Simulation summary

Task: estimate the r2SCAN+rVV10//rev-vdW-DF2 result for an adlayer of acac on Mo(111) (1.2 nm² cell, acac: acetylacetonate) (remark: not checked against measurements).
Answer: adlayer energy of formation normalized per adsorbate, 0.8 adsorbates per nm², reference gases CH4, H2O and H2 2.69 eV, adlayer energy of formation normalized per adsorbate, 1.7 adsorbates per nm², reference gases CH4, H2O and H2 2.71 eV, adlayer energy of formation normalized per adsorbate, 2.5 adsorbates per nm², reference gases CH4, H2O and H2 2.96 eV, adlayer energy of formation normalized per adsorbate, 3.3 adsorbates per nm², reference gases CH4, H2O and H2 3.27 eV and adlayer energy of formation normalized per adsorbate, 4.2 adsorbates per nm², reference gases CH4, H2O and H2 3.89 eV